DFT results

- monoclinic PtRhO$_{4}$ in P2/m, #10: r2SCAN meta-GGA volume per atom 11 A^3/atom
- Ba3Ge4Se in I4/mcm: r²SCAN+rVV10 shear modulus μ 24 GPa, E-modulus 60 GPa
- tetragonal Ga$_{2}$CrS$_{4}$ in I-4, #82, neutral vacancy on the gallium sublattice, Ga-rich growth conditions: r2SCAN meta-GGA energy of formation 3.2 eV
- monoclinic Rb$_{6}$MnW$_{2}$O$_{12}$ in C2/m, #12: r²SCAN+U (remark: the magnetic order is undecided) magnetic moment per atom 0.0 μB/atom
- tetragonal LiTaAl$_{2}$ in P4/mmm, #123: r2SCAN meta-GGA formation energy per atom -0.2 eV per atom
- trigonal Al$_{7}$O$_{2}$ in P-3m1, #164: r²SCAN+rVV10 magnetic moment per atom 0.0 μB/atom
- monoclinic BiSnI$_{5}$ in C2/m, #12: r²SCAN+rVV10 shear modulus μ 6 GPa, E-modulus 16 GPa
- tetragonal Cs$_{2}$CaH$_{2}$F$_{2}$ in I4/mmm, #139: PBEsol ΔSCF Stokes shift of the Ce³⁺ emission 0.24 eV